At the r²SCAN+rVV10 and r²SCAN level, CsHgBr3 (P3121) (remark: signs depend on the cell's orientation) shows a d11 of -8.9 pC/N and a d14 of 10.2 pC/N.

At the r²SCAN+rVV10 level, AgMg2GaSe4 (I-42m, no. 121) shows a dω/dP of the highest-frequency phonon of 9.2 cm-1/GPa, a Grueneisen coefficient of the highest-lying vibrational mode of 1.75, a lowest mode Grüneisen constant from 50 cm-1 upwards of -1.0 and a K_0 of 55 GPa.

At the r²SCAN+rVV10 level, Ag2CdSiSe3S (Cm, no. 8) shows an rms displacement of S along the a axis at 298 K of 0.122 angstrom, a u_rms(S) along b at 298 K of 0.162 angstrom and a S c-axis RMS displacement at 298 K of 0.129 angstrom.

According to r2SCAN meta-GGA, orthorhombic MnFeP (Pnma) (remark: may be too low, without LO-TO splitting) has a phonon cutoff frequency of 443 cm-1.

At the r²SCAN+SOC level, Ca3BN3 (P4/mmm, no. 123) (remark: The undoped crystal's own electrons and holes change the coefficient by 10 μV/K or more up to 10¹⁸ per cm³ at 900 K, and the second set's often at heavier doping and lower temperature too. Those values hang on the gap, and on giving electrons and holes the same relaxation time. r2SCAN usually makes a gap too narrow. HSE06 gives these bands a gap of 1.32 eV) shows a Seebeck coefficient α at 600 K without doping of -220 μV K⁻¹ and a Seebeck coefficient α at 900 K without doping of -126 μV K⁻¹.

According to r²SCAN+rVV10, K2PrCl5 (Pnma, no. 62) has a lattice vibrational free energy at 50 K of 25 meV/atom, a lattice vibrational free energy at 100 K of 20 meV/atom, a lattice vibrational free energy at 200 K of -3 meV/atom, a lattice vibrational free energy at 298 K of -37 meV/atom, a lattice vibrational free energy at 600 K of -186 meV/atom and a lattice vibrational free energy at 1000 K of -443 meV/atom.

According to r2SCAN meta-GGA, double perovskite Sr2LuIrO6 has a one-dimensional r.m.s. amplitude of vibration of strontium atoms at 298 K of 0.090 angstrom, a one-dimensional r.m.s. amplitude of vibration of lutetium atoms at 298 K of 0.060 angstrom, a one-dimensional r.m.s. amplitude of vibration of iridium atoms at 298 K of 0.051 angstrom and a one-dimensional r.m.s. amplitude of vibration of oxygen atoms at 298 K of 0.090 angstrom.

According to r2SCAN meta-GGA, HoScO3 (Pnma) has an rms displacement of O along the a axis at 298 K of 0.076 angstrom, a u_rms(O) along b at 298 K of 0.092 angstrom and an O c-axis RMS displacement at 298 K of 0.079 angstrom.

According to r2SCAN meta-GGA, Bi2O3 (P21/c, no. 14) has a one-dimensional r.m.s. amplitude of vibration of bismuth atoms at 298 K of 0.100 angstrom and a one-dimensional r.m.s. amplitude of vibration of oxygen atoms at 298 K of 0.119 angstrom.

According to r²SCAN+SOC, p-type conduction in In2Te2S (Imm2, no. 44) has a (PF/τ)_max (300 K, abs(S) ≥ 100 μV/K) of 6.6 ×10¹⁰ W/(m K² s).

According to r²SCAN+SOC, conduction electrons in Sc2Ti2O7 (C2/m, no. 12) has a maximum S²σ/τ at 300 K of 14 ×10¹⁰ W/(m K² s), a maximum S²σ/τ at 600 K of 19 ×10¹⁰ W/(m K² s) and a maximum S²σ/τ at 900 K of 18 ×10¹⁰ W/(m K² s).

According to r2SCAN meta-GGA, TlPO3 (P21/c, no. 14) has a frequency of the most intense IR-active phonon of 1235 cm-1, an I_IR of the strongest band of 791 km/mol, a total IR intensity of 3314 km/mol and a highest LO frequency of the IR-active modes of 1296 cm-1.

At the r²SCAN+U level, MgMn2F6 (P42/mnm, no. 136) (remark: without LO-TO splitting) shows a highest-frequency Γ mode without LO–TO splitting of 527 cm-1.

According to r2SCAN meta-GGA, Sc5Pd4Si6 (Immm, no. 71) has a phonon cutoff frequency of 471 cm-1, a centroid of the phonon DOS of 229 cm-1, a Debye temperature θ_D from the average phonon frequency of 440 K, a width of the largest phonon bandgap of 55 cm-1, a phonon zero-point energy E_ZP of 42.6 meV/atom and a constant-volume specific heat (Cv, 298 K) of 0.407 J/(g K).

At the r²SCAN+rVV10 level, Ba2CaTe3 (P-3m1) (at 300 K) shows a median mean free path of heat carriers of 24 nm, a median group speed of heat-conducting phonon modes of 1.6 km s⁻¹ and a median relaxation time τ of the heat carriers of 14 ps.

According to r²SCAN+SOC, holes in GeSbS (Pnna) has a 600 K Seebeck coefficient when doped to 1e+18 carriers per cubic centimeter of 740 μV K⁻¹, a 600 K Seebeck coefficient when doped to 1e+19 carriers per cubic centimeter of 542 μV K⁻¹, a 600 K Seebeck coefficient when doped to 1e+20 carriers per cubic centimeter of 346 μV K⁻¹ and a 600 K Seebeck coefficient when doped to 1e+21 carriers per cubic centimeter of 159 μV K⁻¹.

According to r2SCAN meta-GGA, AgPd2(PO4)2 (Fddd, no. 70) (at 300 K) has a 50% thermal conductivity accumulation frequency of 50 cm-1 and a 90% thermal conductivity accumulation frequency of 162 cm-1.

According to r2SCAN meta-GGA, LaCoGe (P4/nmm, no. 129) has a La c-axis RMS displacement at 298 K of 0.085 angstrom, a La RMS displacement ⊥ c at 298 K of 0.083 angstrom, a Co c-axis RMS displacement at 298 K of 0.096 angstrom, a Co RMS displacement ⊥ c at 298 K of 0.084 angstrom, a Ge c-axis RMS displacement at 298 K of 0.091 angstrom and a Ge RMS displacement ⊥ c at 298 K of 0.080 angstrom.

At the r²SCAN+U level, Ca3MgFe2(CO3)6 (P-1) (at 300 K) shows a median mean free path of heat carriers of 14 nm, a median group speed of heat-conducting phonon modes of 3.1 km s⁻¹ and a median relaxation time τ of the heat carriers of 4.5 ps.

According to r²SCAN+rVV10, BaAg2GeSe4 (I222, no. 23) has a phonon cutoff frequency of 289 cm-1, a highest LO phonon frequency at Γ of 289 cm-1, a centroid of the phonon DOS of 122 cm-1, a Debye temperature θ_D from the average phonon frequency of 234 K, a width of the largest phonon bandgap of 58 cm-1 and a phonon zero-point energy E_ZP of 22.7 meV/atom.

At the r²SCAN+rVV10 level, Ba3LaBiS6 (R-3c, no. 167) shows a one-dimensional r.m.s. amplitude of vibration of barium atoms at 298 K of 0.104 angstrom, a one-dimensional r.m.s. amplitude of vibration of lanthanum atoms at 298 K of 0.094 angstrom, a one-dimensional r.m.s. amplitude of vibration of bismuth atoms at 298 K of 0.090 angstrom and a one-dimensional r.m.s. amplitude of vibration of sulfur atoms at 298 K of 0.108 angstrom.

According to r2SCAN meta-GGA, SrRu3O9 (P21/m, no. 11) (at 300 K) has a median mean free path of heat carriers of 34 nm, a median group speed of heat-conducting phonon modes of 3.2 km s⁻¹ and a median relaxation time τ of the heat carriers of 9.6 ps.

According to r²SCAN+U and HSE06, BiCrSnO6 (P42nm, no. 102) has a static k value of 12.

At the r2SCAN meta-GGA level, Tl3VO4 (Imm2) (remark: signs depend on the cell's orientation) shows a second-harmonic generation coefficient d32 of 4.55 pm/V, a second-harmonic generation coefficient d31 of -2.53 pm/V and a second-harmonic generation coefficient d33 of 1.04 pm/V.